Computed values

fluorinated monoclinic ZrO2(001) with a bridging F coverage of 7.5 per nm², in which 0.9 O per nm² have been replaced by 2 F each (1.07 nm² surface cell) was studied in r²SCAN+rVV10 (remark: a rebuilt layer, which a real surface needn't reach), where its vacuum-level shift ΔE_vac from the unmodified surface, with the slab-interior potential as reference equals 0.29 eV.
The Mn_Hf defect in HfZrO4 [P21, no. 4] (ordered phase of the alloy) was studied in DD-RSH-CAM (remark: this method missed its lab check on levels), where its zero-phonon line for electron capture in charge state -1 equals 3.86 eV, its reorganization energy for electron capture by the q = -1 defect equals 1.72 eV, its average phonon energy for electron capture in charge state -1 equals 71 meV, its lower limit of the Huang-Rhys parameter for electron capture at q = -1 equals 24.2, its classical barrier height Eb for radiationless electron capture at defect charge -1 equals 0.66 eV and its vertical emission energy for radiative electron capture by the -1 state equals 2.14 eV.